{"formula": "amorphous phase of In-Ga-Zn-O with 1:3:6 cation stoichiometry", "case": "O atom (bonded to 2 In and 2 Zn; 2.68 Å from the defect) at an O vacancy holding one H (charge -1; as H on metal; the missing O was bonded to 3 In and 1 Zn; nearest metals In at 2.1 Å, Zn at 2.3 Å, In at 2.4 Å, In at 2.4 Å and In at 3.1 Å)", "xc": "LAK on r2SCAN geometries", "remark": "such values missed their lab check; a learned potential made the glass; it may ionize in a larger cell; metals trap two of the electrons, and in HSE06 such forms are almost never as stable as charge +1", "quadrupole coupling C_Q of ¹⁷O [MHz]": -1.77}
{"formula": "amorphous In-Ga oxide (In:Ga = 1:5)", "case": "O atom (bonded to 3 Ga; to 4 Ga without the defect; 2.21 Å from the defect) at an O vacancy holding one H (charge +1; as H on metal; the missing O was bonded to 3 Ga; nearest metals Ga at 1.9 Å, Ga at 2.2 Å, Ga at 2.5 Å, Ga at 3.4 Å and Ga at 3.4 Å)", "xc": "LAK on r2SCAN geometries", "remark": "such values missed their lab check; a learned potential made the glass; includes a lasting rearrangement of the glass", "quadrupole coupling C_Q of ¹⁷O [MHz]": 5.10}